Crystal & Symmetry & Theory & Formation energy per atom [eV atom⁻¹] \\
\hline
monoclinic Sb2 Ti8 Zn1 & C2/m, #12 & r2SCAN & -0.28 \\